First-principles data

amorphous In-Ga-Zn oxide (In:Ga:Zn = 1:4:1), defect-free; LAK on r²SCAN geometries (remark: such values missed their lab check, which had only other elements; a learned potential made the glass); mean size of the quadrupole coupling C_Q of ¹¹⁵In (mean over 8 quenched samples): 197 MHz; mean size of the quadrupole coupling C_Q of ¹¹⁵In (lowest of 8 quenched samples): 166 MHz; mean size of the quadrupole coupling C_Q of ¹¹⁵In (highest of 8 quenched samples): 224 MHz; scatter (1σ) of the mean size of the quadrupole coupling C_Q of ¹¹⁵In (over 8 quenched samples): 21 MHz